{"formula": "MnGa₂I₂Cl₆", "sg": "C2/m, no. 12", "xc": "r²SCAN+U+rVV10", "Mn magnetic moment [μ_B]": 4.51}